Computed values

Task: estimate the anisotropic Eliashberg theory in r²SCAN result for LiSr2RhH6 (Fm-3m).
Answer: Tc within anisotropic Migdal-Eliashberg theory at the r2SCAN level 2.1 K

Task: estimate the anisotropic Eliashberg theory in r²SCAN result for CuIn2 (Fm-3m).
Answer: Tc within anisotropic Migdal-Eliashberg theory at the r2SCAN level 0.0 K

Task: estimate the anisotropic Eliashberg theory in r²SCAN result for BaRhH8 (Fm-3m).
Answer: Tc within anisotropic Migdal-Eliashberg theory at the r2SCAN level 52.8 K

Q: What does anisotropic Eliashberg theory in r²SCAN give for TaNbC2 (R-3m)?
A: The Tc within anisotropic Migdal-Eliashberg theory at the r2SCAN level is 12.9 K.

Q: What does anisotropic Eliashberg theory in r²SCAN give for CaSiH (R-3m, rhombohedral)?
A: The Tc within anisotropic Migdal-Eliashberg theory at the r2SCAN level is 0.2 K.

Q: What does anisotropic Eliashberg theory in r²SCAN give for Sc3Zr2S4 (P-3m1, trigonal)?
A: The Tc within anisotropic Migdal-Eliashberg theory at the r2SCAN level is 5.4 K.

Task: estimate the anisotropic Eliashberg theory in r²SCAN result for CaLaBi (I4/mmm, tetragonal).
Answer: Tc within anisotropic Migdal-Eliashberg theory at the r2SCAN level 0.0 K

Task: estimate the anisotropic Eliashberg theory in r²SCAN result for Y4B5C4 (Immm, orthorhombic).
Answer: Tc within anisotropic Migdal-Eliashberg theory at the r2SCAN level 7.2 K

Q: What does anisotropic Eliashberg theory in r²SCAN give for LaAuCd (P-62m, hexagonal)?
A: The Tc within anisotropic Migdal-Eliashberg theory at the r2SCAN level is 1.3 K.

Q: What does anisotropic Eliashberg theory in r²SCAN give for Lu2RuZn (P4/mmm, tetragonal)?
A: The Tc within anisotropic Migdal-Eliashberg theory at the r2SCAN level is 0.5 K.

Task: estimate the anisotropic Eliashberg theory in r²SCAN result for terbium monosulfide (Fm-3m, cubic).
Answer: Tc within anisotropic Migdal-Eliashberg theory at the r2SCAN level 3.7 K

Q: What does anisotropic Eliashberg theory in r²SCAN give for A15 niobium-tin?
A: The Tc within anisotropic Migdal-Eliashberg theory at the r2SCAN level is 22.9 K.
In the lab, it shows a superconducting temperature of 18 K (A-15, resistance).

Task: estimate the anisotropic Eliashberg theory in r²SCAN result for PbNbS2 (P-6m2).
Answer: Tc within anisotropic Migdal-Eliashberg theory at the r2SCAN level 0.3 K

Task: estimate the anisotropic Eliashberg theory in r²SCAN result for Nb3B4 (Immm, orthorhombic).
Answer: Tc within anisotropic Migdal-Eliashberg theory at the r2SCAN level 0.3 K

Q: What does anisotropic Eliashberg theory in r²SCAN give for ScTi2AlC (P4/mbm, tetragonal)?
A: The Tc within anisotropic Migdal-Eliashberg theory at the r2SCAN level is 0.2 K.

Q: What does anisotropic Eliashberg theory in r²SCAN give for PtZnGe (P42/mmc)?
A: The Tc within anisotropic Migdal-Eliashberg theory at the r2SCAN level is 3.2 K.

Task: estimate the anisotropic Eliashberg theory in r²SCAN result for LaCuAl4Si2 (P4/mmm, tetragonal).
Answer: Tc within anisotropic Migdal-Eliashberg theory at the r2SCAN level 2.1 K

Task: estimate the anisotropic Eliashberg theory in r²SCAN result for Rh3In2Se2 (R-3m).
Answer: Tc within anisotropic Migdal-Eliashberg theory at the r2SCAN level 1.1 K

Q: What does anisotropic Eliashberg theory in r²SCAN give for RaSr4 (I4/m)?
A: The Tc within anisotropic Migdal-Eliashberg theory at the r2SCAN level is 0.0 K.

Task: estimate the anisotropic Eliashberg theory in r²SCAN result for Ti2Cu2SiP (Pmc21).
Answer: Tc within anisotropic Migdal-Eliashberg theory at the r2SCAN level 0.0 K

Task: estimate the anisotropic Eliashberg theory in r²SCAN result for CaYSi4 (I-4m2, tetragonal).
Answer: Tc within anisotropic Migdal-Eliashberg theory at the r2SCAN level 2.6 K

Task: estimate the anisotropic Eliashberg theory in r²SCAN result for Hg3Tl (Pm-3m, cubic).
Answer: Tc within anisotropic Migdal-Eliashberg theory at the r2SCAN level 3.1 K

Q: What does anisotropic Eliashberg theory in r²SCAN give for SrPtAl (P4/nmm)?
A: The Tc within anisotropic Migdal-Eliashberg theory at the r2SCAN level is 0.3 K.

Task: estimate the anisotropic Eliashberg theory in r²SCAN result for ThBi3 (Pm-3m, cubic).
Answer: Tc within anisotropic Migdal-Eliashberg theory at the r2SCAN level 3.0 K

Q: What does anisotropic Eliashberg theory in r²SCAN give for Ca3AgAl5 (P-3m1, trigonal)?
A: The Tc within anisotropic Migdal-Eliashberg theory at the r2SCAN level is 0.2 K.

Q: What does anisotropic Eliashberg theory in r²SCAN give for Y2C2HCl (Cm)?
A: The Tc within anisotropic Migdal-Eliashberg theory at the r2SCAN level is 9.6 K.

Task: estimate the anisotropic Eliashberg theory in r²SCAN result for Nb2CSe2 (P-3m1, trigonal).
Answer: Tc within anisotropic Migdal-Eliashberg theory at the r2SCAN level 0.3 K

Q: What does anisotropic Eliashberg theory in r²SCAN give for SrSn3 (P4mm, tetragonal)?
A: The Tc within anisotropic Migdal-Eliashberg theory at the r2SCAN level is 2.4 K.

Q: What does anisotropic Eliashberg theory in r²SCAN give for PdIn2Te3 (R-3m, rhombohedral)?
A: The Tc within anisotropic Migdal-Eliashberg theory at the r2SCAN level is 4.9 K.

Task: estimate the anisotropic Eliashberg theory in r²SCAN result for Zr2TcCd (P4/mmm, tetragonal).
Answer: Tc within anisotropic Migdal-Eliashberg theory at the r2SCAN level 5.3 K

Q: What does anisotropic Eliashberg theory in r²SCAN give for Sc4CS2 (Cmmm, orthorhombic)?
A: The Tc within anisotropic Migdal-Eliashberg theory at the r2SCAN level is 0.0 K.

Task: estimate the anisotropic Eliashberg theory in r²SCAN result for L12 Pt3Zn.
Answer: Tc within anisotropic Migdal-Eliashberg theory at the r2SCAN level 1.8 K